{"formula": "gaseous SiFCl3", "case": "name: trichlorofluorosilane", "xc": "G0W0@ωB97X-D3(BJ)//ωB97X-D3(BJ)", "binding energy of occupied level 7, counted from the highest, with levels of like energy grouped [eV]": 17.1, "binding energy of occupied level 8, counted from the highest, with levels of like energy grouped [eV]": 19.5}
{"formula": "Ga-doped tetragonal (P42/nmc) Hf0.25Zr0.75O2 with Ga on 6.25% of cation sites and compensating vacancies on 1.56% of O sites", "case": "stress-free, one quasi-random Zr23Hf7Ga2O63 cell", "xc": "r2SCAN+rVV10", "mean Bader net atomic charge on gallium [e]": 1.99, "mean Bader net atomic charge on zirconium [e]": 2.69, "mean Bader net atomic charge on hafnium [e]": 2.73, "mean Bader net atomic charge on oxygen [e]": -1.35}
{"formula": "TiSi2O6 with an amorphous structure", "case": "reaction Si-O + NH3 → Si-NH2 + H-O of one molecule with one Si-O bond, at one 1.63 Å bond picked as typical, with the attacked Si bonded to 4 O, and the leaving O to 2 Si at an angle of 126° to the bond, at the transition state", "xc": "r2SCAN+rVV10", "remark": "a learned potential made the glass; other bonds change too", "Bader effective charge of the Si being attacked [e]": 3.23, "AIM charge on the departing oxygen atom [e]": -1.51, "Bader charge of the nitrogen from the molecule [e]": -1.55, "QTAIM charge of the transferred H atom [e]": 0.59}
{"formula": "amorphous SrTiO3", "case": "reaction Sr-O + NH3 → Sr-NH2 + H-O of one molecule with one Sr-O bond, at one 2.54 Å bond picked for a low transition state, with the attacked Sr bonded to 6 O, and the leaving O to 1 Ti and 3 Sr at angles of 98°, 109° and 133° to the bond", "xc": "r2SCAN+rVV10", "remark": "this method missed its lab check on reaction energies; a learned potential made the glass; other bonds change too; the search is unsure in glasses with a metal; the attacked bond doesn't fully break", "reaction free energy ΔG (T = 25 °C, p = 1 bar for each gas) [eV]": 0.65, "reaction free energy ΔG (T = 400 °C, p = 1 bar for each gas) [eV]": 1.30, "reaction free energy ΔG (T = 900 °C, p = 1 bar for each gas) [eV]": 2.12}
{"formula": "amorphous In-Ga-Zn oxide (In:Ga:Zn = 2:1:2)", "case": "O atom (bonded to 3 In and 1 Zn; 2.72 Å from the defect) at an O vacancy holding one H (charge +1; as H on metal; the missing O was bonded to 3 In and 1 Zn; nearest metals In at 1.8 Å, Zn at 2.0 Å, In at 2.2 Å, Ga at 3.5 Å and Zn at 3.7 Å)", "xc": "r²SCAN", "remark": "not checked against measurements; a learned potential made the glass; includes a lasting rearrangement of the glass; without the cell's charged background, about 0.2 eV higher per unit of positive charge; with the core hole its sign may differ", "initial-state contribution to the O 1s binding energy shift from the average over O atoms in the defect-free film [eV]": -0.20, "change in the atom's initial-state O 1s binding energy on introducing the defect [eV]": 0.15}
{"formula": "amorphous Ga-Zn oxide (Ga:Zn = 1:1)", "case": "O atom (bonded to 2 Ga and 1 Zn; 2.48 Å from the defect) at interstitial H (charge -1; as H on metal; nearest metals Ga at 1.5 Å, Zn at 2.1 Å, Ga at 2.7 Å, Zn at 2.9 Å and Ga at 3.1 Å)", "xc": "LAK on r2SCAN geometries", "remark": "such values missed their lab check; a learned potential made the glass; usually not the lowest form at this charge; includes a lasting rearrangement of the glass", "¹⁷O quadrupolar coupling constant C_Q [MHz]": 4.87}
{"formula": "the gas-phase ligand exchange Rh(hfac)(CO)2 + SiH3N(CH3)2 → Rh(N(CH3)2)(CO)2 + SiH3OC(CF3)(CHC(CF3)(O))", "case": "hfac: hexafluoroacetylacetonate", "xc": "ωB97X-D3(BJ)", "new Rh–N bond length in the first product [angstrom]": 1.91, "Mayer bond order between the newly bonded Rh and N atoms in the first product": 0.80, "q_Rh (Hirshfeld, product 1) [e]": 0.22, "length of the newly formed Si–O bond in the second product [angstrom]": 1.69, "Mayer bond order between the newly bonded Si and O atoms in the second product": 0.99, "net charge on Si in the second product from Hirshfeld population analysis [e]": 0.40}
{"formula": "Si28B6P4O75 glass (a borophosphosilicate with Si, B and P in the atomic proportions 14:3:2)", "case": "reaction P=O + HCl → P(Cl)-OH of one molecule with one P=O bond, at one 1.45 Å bond picked as typical, with the attacked P bonded to O at 1.45, O at 1.57, O at 1.57 and O at 1.58 Å, and the double bond's O to 1 P, at the transition state", "xc": "r2SCAN+rVV10", "remark": "the glass is a bond-switching model", "Bader effective charge of the P being attacked [e]": 3.54, "AIM charge on the O of the double bond [e]": -1.37, "Bader charge of the chlorine from the molecule [e]": -0.55, "QTAIM charge of the transferred H atom [e]": 0.65}
{"formula": "BaF2 (111)", "case": "reaction Ba(HCOO)* + F* → Ba vacancy + BaF(HCOO)(g) at a top Ba atom (originally bonded to 7 F), 1.48 nm² cell", "xc": "HSE06-D3(BJ)//r2SCAN+rVV10", "remark": "not checked against measurements", "energy cost of releasing the etch product from the surface into the gas phase [eV]": 5.42}
{"formula": "vanadium(III) nitride", "sg": "P-6m2, no. 187", "case": "Cl bound to the V vacancy", "xc": "r2SCAN+rVV10 on rescaled r2SCAN geometries", "remark": "not checked against measurements; the lowest interstitial has a host atom off its site, which may take a high barrier to reach; in the undisturbed crystal it would dissolve less, bind to vacancies much more strongly and perhaps move faster; the small cell strains the interstitial, raising its energy", "log10 of the vacancy concentration per host atom required to trap 50% of the Cl at 100 °C": -52.3, "log10 of the vacancy concentration per host atom required to trap 50% of the Cl at 400 °C": -29.3, "log10 of the vacancy concentration per host atom required to trap 50% of the Cl at 800 °C": -18.7}
{"formula": "sapphire (aluminium oxide)", "case": "tungsten interstitial (W_i), net spin 0 μB at charge +4 and 1 μB at charge +3", "xc": "r²SCAN", "remark": "the same atoms are lower as another defect; one charge is never the lowest (negative U); the spin is unsure; it has rearranged away from the named sites; such values missed their lab check", "spectral width of the emission at T = 0 K (e⁻ capture, initial q = +4) [eV]": 0.65, "photoluminescence linewidth at 0 K for recombination of a valence-band hole with the defect in charge state +3 [eV]": 0.65}
{"formula": "SiH4* → SiH3* + H* on the Si-terminated Mo3Si(110) surface with 3.7 PF3/nm² preadsorbed", "case": "1.35 nm² cell", "xc": "rev-vdW-DF2", "remark": "the layer rearranges into a higher form than its reference, and a lower one may exist", "r(Si···H) of the scissile bond in the transition structure [angstrom]": 2.38, "magnitude of the imaginary frequency at the transition state in the rigid-slab approximation [cm⁻¹]": 431, "Bader charge on the adsorbate in the transition state (net) [e]": -0.41, "E_ZPE(TS) − E_ZPE(IS) [eV]": -0.08}
{"formula": "free-standing Hf0.5Zr0.5O2 slab (parent phase: monoclinic P21/c, orientation: (-111), cation layers: 6)", "case": "Hf and Zr in alternate planes, with 2 H2O taken up on each face, doped with 2 Y for Hf and 1 O vacancy per 44 Å² cell, dopants in the second cation layer at the face with the higher vacuum level before doping", "xc": "one-shot HSE06 on r2SCAN+rVV10 orbitals and geometries", "remark": "the same calculation in r2SCAN+rVV10 missed its lab check", "yttrium segregation energy with respect to the slab center (negative values favor segregation) [eV per Y]": -0.147}
{"formula": "Si4O5N2 with an amorphous structure", "case": "reaction Si-O + H2 → Si-H + H-O of one molecule with one Si-O bond, at one 1.62 Å bond picked as typical, with the attacked Si bonded to 3 O and 1 N, and the leaving O to 2 Si at an angle of 124° to the bond", "xc": "r2SCAN+rVV10", "remark": "this method missed its lab check on reaction energies; a learned potential made the glass; the attacked bond doesn't fully break", "reaction free energy ΔG (T = 25 °C, p = 1 bar for each gas) [eV]": 2.58, "reaction free energy ΔG (T = 400 °C, p = 1 bar for each gas) [eV]": 3.07, "reaction free energy ΔG (T = 900 °C, p = 1 bar for each gas) [eV]": 3.72}
{"formula": "ferroelectric orthorhombic hafnium dioxide", "case": "titanium at the hafnium position (TiHf), charge -2, spin 1, about C1 symmetry, nucleus: O with 2 Hf at 2.03 to 2.04 Å and 1 Ti at 2.15 Å, 2.15 Å from the atom with the most spin", "xc": "PBEsol on HSE06 geometries", "remark": "the electron may be partly the host's own; the sign means little, as η is near 1", "eQV_zz/h at the ¹⁷O nucleus [MHz]": 1.24}
{"formula": "gas-phase ligand exchange PtH2(MeCp)(CH3) + BH3 → PtH3(MeCp) + BH2CH3", "xc": "CCSD(T)//ωB97X-D3(BJ)", "remark": "not checked against measurements", "H(products) − H(reactants) at 298 K [kJ mol⁻¹]": -72.7}
{"formula": "tungsten(IV) selenide", "case": "W recoil, 2H polytype, bonded to 6 Se, 150-atom cell at 0 K, at r2SCAN+rVV10's lattice, kicked about 3° off the line of one of its bonds, away from that neighbour, 42° from pointing at a bonded neighbour, 47° from the c axis, on a line that passes 1.4 Å from the Se atom 3.9 Å ahead", "xc": "r2SCAN molecular dynamics", "maximum PKA displacement at a recoil energy of 6.91 eV [angstrom]": 0.91, "maximum PKA displacement at a recoil energy of 11.9 eV [angstrom]": 1.80, "maximum PKA displacement at a recoil energy of 14.3 eV [angstrom]": 1.97, "maximum PKA displacement at a recoil energy of 17.2 eV [angstrom]": 2.17, "maximum PKA displacement at a recoil energy of 20.6 eV [angstrom]": 2.45, "maximum PKA displacement at a recoil energy of 22.6 eV [angstrom]": 2.72}
{"formula": "hydroxylated anatase TiO2(001), with 4.7 terminal OH per nm²", "case": "N atom (in C2H8N, which has no bond to the surface; bonded to 2 H and 2 C; donating 2 H bonds to O) of reacted HNMe2 (turned into C2H8N (with H from the slab, with no bond to the surface)), coverage 0.78 per nm²", "xc": "PBEsol ΔSCF on r2SCAN+rVV10 geometries", "remark": "not checked against measurements; the real surface's full reconstruction is left out; other products may be lower", "ΔBE(N 1s) relative to N bonded to H and 2 C in gas-phase HNMe2 [eV]": 2.14}
{"formula": "nickel disilicide", "sg": "Fm-3m, no. 225", "case": "solute Al atoms, rich limits set by the pure elements or spontaneous vacancies, ignoring other compounds", "xc": "RPBE on r2SCAN geometries", "remark": "not checked against measurements", "equilibrium interstitial diffusion activation energy Q in the Ni-rich limit, measured from its lowest-energy site [eV]": 5.41, "equilibrium interstitial diffusion activation energy Q in the Si-rich limit, measured from its lowest-energy site [eV]": 4.94}
{"formula": "cubic SrTiO3 (Pm-3m) with Mo on 3.7% of the Ti sites (6.2×10²⁰ cm⁻³)", "case": "periodic array of neutral dopants, at the undoped r2SCAN lattice, site symmetry 4/mmm, no spin-orbit coupling", "xc": "TASK on r2SCAN geometries", "remark": "not checked against measurements; another form is close in energy, and other methods may prefer it", "calculated first moment of the majority-spin Mo d-derived in-gap band, measured from the VBM [eV]": 2.37, "calculated E_min(Mo d, majority spin, gap) − E_VBM [eV]": 2.15, "calculated top of the majority-spin Mo d impurity band in the band gap, measured from the valence band maximum [eV]": 2.74, "occupation of the majority-spin Mo d level in the band gap [%]": 70, "localization on Mo of the majority-spin Mo d level in the gap [%]": 54}
{"formula": "bare (10-10) β-Si3N4", "case": "surface Si atom (bonded to 3 N, and to Br of the adsorbate; 0.2 Å above the adsorbate-free surface's top heavy atom) beside intact adsorbed HBr, coverage 0.76 per nm²", "xc": "r2SCAN+rVV10", "remark": "at best metastable, as a reacted form is lower", "smallest bond length d(Si–N) [angstrom]": 1.65, "d_max(Si–N) [angstrom]": 1.67, "Si–Br bond length to the adsorbate [angstrom]": 2.63}
{"formula": "Al1 C1 Ti2", "sg": "P6_3/mmc, no. 194", "case": "vacancy-mediated migration of tungsten, starting from W on Al's site and a vacancy of Al, whose lowest pair has W moved to Ti's site", "xc": "PBEsol on r2SCAN geometries", "remark": "not checked against measurements; activation energies built on it missed their lab check", "E_m in the (001) plane [eV]": 1.38, "peak energy of the highest impurity–vacancy exchange step, measured from the most strongly bound impurity–vacancy pair [eV]": 1.33}
{"formula": "chd adsorbed on Mo(110) precovered with 2.3 (EtCp) per nm²", "case": "1.75 nm² cell, chd: 1,3-cyclohexadiene", "xc": "RPBE//rev-vdW-DF2", "remark": "the same calculation in rev-vdW-DF2 missed its lab check on clean surfaces", "adsorption energy ΔE_ads (exothermic negative) [eV]": 1.33}
{"formula": "the aqueous cleavage of the Si-H bond of SiH2(NH2)-H (a cluster model of hydrogen-rich nitride or polysilazane) by HF", "case": "3 further explicit waters, etchant at 1 mol/L, associative path", "xc": "ωB97M-V/SMD//B3LYP-D4", "remark": "this method missed its lab check; probably overstates the barrier, as another protonated group would leave first", "gas-phase electronic contribution to the activation free energy at 25 °C [kJ mol⁻¹]": 143.5, "continuum solvation correction ΔΔG_solv to the free-energy barrier at 25 °C [kJ mol⁻¹]": -44.6, "ZPE part of the Gibbs barrier (25 °C) [kJ mol⁻¹]": -6.6, "ΔH_therm contribution to ΔG‡(25 °C) [kJ mol⁻¹]": -8.6, "-TΔS term in the Gibbs free energy barrier at 25 °C [kJ mol⁻¹]": 19.1}